Simulation summary

| compound | symmetry | functional | result |
|---|---|---|---|
| SrCa₂NSb | #123 | r2SCAN meta-GGA | mean electron mass 0.20 electron masses |
| Mg₃InN₃ | #123 | HSE06 hybrid DFT | lowest optical phonon at the zone centre (negative if imaginary) 102.4 cm⁻¹ |
| BaRu₂O₆ | #162 | DFT (PBEsol) | density of states within about 0.4 eV of the Fermi level 0.580 states/eV per atom |
| KIrSe₂ | #160 | DFT (PBEsol) | bulk modulus 62 GPa |